Calculated properties

Formula  Space group  Functional  Shear modulus (Hill average) [GPa]  Young's modulus (Hill average) [GPa]  Poisson's ratio (Hill average)  Longitudinal speed of sound in a polycrystal [km/s]  Transverse speed of sound in a polycrystal [km/s]  Elastic Debye temperature [K]
orthorhombic PbGe₃Si₆  Imm2  PET-OMAD-S (machine-learned potential)  33.98  87.90  0.293  5.143  2.781  327.6